Calculated properties

formula	symmetry	case	theory	result
K2NaH3Cl6	#12	-	PET-OMAD-S (machine-learned potential)	Voigt–Reuss–Hill shear modulus 3.11 GPa; Young's modulus E in the Hill approximation 8.65 GPa; highest phonon frequency at q = 0 for the cell used in the calculation 1137 cm⁻¹; energy of mixing ΔE_mix (reference states: KHCl2 and NaHCl2, both in space group R-3m) 1.589 meV per atom; Poisson's ratio from the Hill-averaged bulk and shear moduli 0.392; longitudinal acoustic velocity (polycrystalline average) 3.319 km/s
Hf2TiS6	-	2D sheet	r2SCAN	EA 5.48 eV